Calculated properties

| Formula | System | Functional | Remark | Calculated mean energy of the lowest impurity band in the gap (above the valence band edge) [eV] | Calculated bottom of the lowest impurity band in the gap (above the valence band edge) [eV] | Calculated top of the lowest impurity band in the gap (above the valence band edge) [eV] | Filling of the lowest impurity band in the gap [%] | Share on Sb of the lowest impurity band in the gap [%] | Share on Sb's neighbors of the lowest impurity band in the gap [%] |
|---|---|---|---|---|---|---|---|---|---|
| 4H-SiC (P63mc) doped with antimony to 1.3×10²¹ cm⁻³ (2.78% of the carbon sites) | periodic array of neutral dopants, site beside 4 Si (hexagonal), at the undoped r2SCAN lattice, site symmetry 3m, no spin-orbit coupling | LAK on r2SCAN geometries | not checked against measurements; another form is close in energy, and other methods may prefer it; the valence band edge is ill-defined | 0.08 | -0.17 | 0.70 | 100 | 30 | 12 |